Formula & System & Theory & Remark & ¹⁷O QCC (C_Q) [MHz] \\
\hline
amorphous InGaZnO₄ & O atom (bonded to 3 In and 1 Zn; to 3 In without the defect; 2.58 Å from the defect) at an O vacancy (charge +2; the missing O was bonded to 1 In, 1 Ga and 2 Zn; nearest metals Zn at 1.9 Å, Ga at 2.1 Å, Zn at 2.5 Å, In at 3.0 Å and Ga at 3.1 Å) & HSE06 on r2SCAN geometries & such values missed their lab check; a learned potential made the glass & 2.69 \\